## CF2 adsorbed on fluorinated monoclinic ZrO2(001), with 7.5 bridging F per nm², coverage 0.93 per nm², intact
r2SCAN+rVV10 results
remark: not checked against measurements
adsorbate binding energy Eb (more negative = stronger binding): -1.43 eV

## amorphous multicomponent oxide with In, Ga and Zn cations in a mole ratio of 1:1:2, O atom (bonded to 1 In and 2 Ga; 3.18 Å from the defect) at an O vacancy (charge 0; the missing O was bonded to 1 Ga and 2 Zn; nearest metals Zn at 1.6 Å, Ga at 1.6 Å, Zn at 2.1 Å, Zn at 3.3 Å and Ga at 3.3 Å)
r2SCAN meta-GGA results
remark: such values missed their lab check; a learned potential made the glass; includes a lasting rearrangement of the glass
C_Q (e²qQ/h) of ¹⁷O: 5.91 MHz
EFG asymmetry parameter η: 0.07

## F⁻-induced Ge–O bond scission in the SiGe model cluster GeH₂(SiH₃)-OH in water, 3 further explicit waters, etchant at 1 mol/L, associative path
DLPNO-CCSD(T)/CBS//B3LYP-D4 plus ωB97M-V/SMD solvation results
remark: this method missed its lab check; rough, as its top isn't a saddle
decadic logarithm of the Eyring–Polanyi rate per bond in s⁻¹ at 25 °C with etchant at 1 mol dm⁻³: -3.5

## Al3 Os2 (I4/mmm), free-standing wire, 0.75 nm across and running along [100],, 10 atoms per repeat, as Al6Os4
PBEsol on rescaled r2SCAN geometries results
remark: this method missed its lab check on elements' work functions
WF: 4.32 eV

## hydroxylated α-cristobalite SiO₂(101) (single silanols, 4.9 OH/nm²), band of the torsion of OH2 bonded to La (mixed with the torsion of OH bonded to Si; one mode per cell) at the reacting site before the step La-O-H* + HfCl4 → La-O-HfCl3* + HCl (earlier: LaCp3 binds at O-H and loses Cp as CpH, then H2O replaces the grafted group's Cp with OH, releasing CpH (twice)), 1.6 nm² cell
r2SCAN+rVV10 results
remark: such values missed their lab check in r2SCAN+rVV10; other bonds also changed, which the equation doesn't show; less sure, as it couples to atoms that were held
vibrational frequency in the harmonic approximation: 423 cm-1
harmonic vibrational frequency upon H-to-D isotopic substitution: 312 cm-1

## beta-Ga₂O₃ (C2/m), point defect Bi_Ga, charge +1, spin 1/2, on the Ga site with 6 O at a mean 2.00 Å, about Cs symmetry, nucleus: Ga with 6 O at 1.91 to 2.12 Å, 3.16 Å from the atom with the most spin, mean of 2 alike
HSE06 hybrid DFT results
remark: the isotropic part lacks core polarization
gallium-69 contact hyperfine constant: -13.2 MHz
⁶⁹Ga anisotropic hyperfine parameter b (A∥ = a + 2b): 0.28 MHz

## amorphous oxide of In and Ga in the atomic ratio 1:5, O atom (bonded to 3 Ga; 3.00 Å from the defect) at an O vacancy holding two H (charge +2; as one H on metal and a hydroxyl; the missing O was bonded to 3 Ga; nearest metals Ga at 1.9 Å, Ga at 2.2 Å, Ga at 2.3 Å, In at 3.5 Å and Ga at 3.7 Å)
HSE06 on r2SCAN geometries results
remark: such values missed their lab check; a learned potential made the glass
C_Q (e²qQ/h) of ¹⁷O: 6.50 MHz

## reaction H₂O* + Cl* → HCl* + OH* on Ir(111) precovered with 7.8 Cl per nm², 1.03 nm² cell
optB88-vdW//rev-vdW-DF2 results
remark: the same calculation in rev-vdW-DF2 missed its lab check on clean surfaces' barriers; the layer rearranges into a higher form than its reference, and a lower one may exist; the barrier may be too high, as the path starts above the reactants' lowest state; the search may have missed a lower arrangement of the layer
ETS − EIS, with the reactants adsorbed separately as the initial state: 1.28 eV
transition-state energy relative to the separately adsorbed products: 0.13 eV